Simulation summary

the aqueous equilibrium [VO(C2HO4)(OH)(H2O)2]⁺ + C2H2O4 ⇌ [VO(C2HO4)(C2H2O4)(OH)(H2O)2]⁺, ligand, in any protonation state: oxalate / PBE0-D3(BJ)/SMD//B3LYP-D4 with no outer waters (remark: not checked against measurements, and ωB97M-V/SMD's mean absolute error on binding constants is 9.3 log units) / log_10 K (25 °C): -4.3
the aqueous equilibrium [ReO3(OH)(H2O)] + H3PO4 ⇌ [ReO3(H2PO4)(H2O)2], ligand, in any protonation state: phosphate / ωB97M-V/SMD//B3LYP-D4 with 12 explicit outer waters plus a DLPNO-CCSD(T) correction found without them (remark: not checked against measurements, and ωB97M-V/SMD's mean absolute error on binding constants is 2.5 log units; a species may have a lower form) / log_10 K (25 °C): 1.8
complexation reaction [Pt(OH)4(H2O)2] + C6H5N3 ⇌ [Pt(C6H5N3)(OH)4(H2O)] + H2O in aqueous medium, ligand, in any protonation state: benzotriazole / r2SCAN-D4/SMD//B3LYP-D4 with 12 explicit outer waters (remark: not checked against measurements, and ωB97M-V/SMD's mean absolute error on binding constants is 2.5 log units) / log_10 K (25 °C): 7.3
[Ge(C2O4)(OH)4]2- + C2H2O4 = [Ge(C2O4)2(OH)2]2- + 2 H2O (aqueous), ligand, in any protonation state: oxalate / LC-ωPBE-D3(BJ)/SMD//B3LYP-D4 with no outer waters (remark: not checked against measurements, and ωB97M-V/SMD's mean absolute error on binding constants is 9.3 log units) / log_10 K (25 °C): 18.1